r2SCAN run on Zn3SiAl (#186) finished: computed electronic band gap = 0.0 eV
PBE0 run on WMo3O12 (#8) (remark: doubtful: the cell and its end members may not have kept one structure) finished: enthalpy of mixing ΔH_mix from the P-421m end members WO3 and MoO3 = 2.096 meV atom⁻¹
optB88-vdW run on InLaS2 (#166) finished: computed electronic band gap = 1.4 eV
r2SCAN run on RhKS2 (#164) (remark: without LO-TO splitting) finished: maximum zone-center phonon frequency (no LO-TO splitting) = 326 cm^-1
LDA run on Pb7S3Se4 (R3m) finished: average volume per atom = 26 Å^3/atom
PBEsol on HSE06 bands+SOC run on AlScN2 (#156), -1% isotropic strain within the (11-20) plane finished: isotropically averaged electron mobility μe at 300 K = 50.79 cm²/Vs, μn (∥ strain plane, avg., 300 K) = 39.25 cm²/Vs, μe,⊥(300 K) along the strain-plane normal = 73.86 cm²/Vs
MACE-MPA-0 (machine-learned potential) run on VSe (vanadium monoselenide) (#194), -2.4% isotropic strain within the (0001) plane (remark: not the ground state) finished: lowest q = 0 optical phonon frequency ν_opt (minus sign if imaginary) = 158.9 cm^-1
r2SCAN run on BiPtDy (#216) finished: magnetization M = 1.6 μB/atom
HSE06 run on MoW5 (#164) finished: average volume per atom = 16 Å^3/atom
rVV10 run on PdS6F2 (#12) finished: hole effective mass mh* harmonically averaged over directions = 1.357 m0, Hill-averaged shear modulus GH = 9.07 GPa, Young's modulus E in the Hill approximation = 24.34 GPa, isotropic Poisson ratio (VRH) = 0.342
WC run on ZnLu2Mg (#225) finished: lowest q = 0 optical phonon frequency ν_opt (minus sign if imaginary) = 113.1 cm^-1
HSE06 run on B2PSb (#160), +4.5% isotropic strain within the (0001) plane finished: computed minimum direct band gap = 1.495 eV
SCAN run on Mg2Bi3As (C2) (remark: doubtful: the gap is so narrow that the bands may be inverted) finished: hole effective mass mh* harmonically averaged over directions = 0.120 m0
r2SCAN run on Zn2MgSSe2 (#119), +2% isotropic strain within the (100) plane finished: orientation-averaged phonon thermal conductivity at 300 K = 12.07 W/m·K, κL perpendicular to c at 300 K = 13.43 W/m·K, average lattice thermal conductivity of the isotopically pure crystal at 300 K = 12.57 W/m·K
r2SCAN run on ScGa2AlN4 (Amm2), +0.75% uniaxial strain along [100] finished: cell parameter a = 3.254 Å, b = 6.529 Å, unit-cell parameter c = 9.030 Å, density = 4.630 g/cm^3, ⟨dNN⟩ = 1.937 Å, minimum first-shell coordination distance d_min of Sc = 2.030 Å
MACE-MPA-0 (machine-learned potential) run on Lu2LaNO2 (#164) finished: ΔEf = -2.7 eV atom⁻¹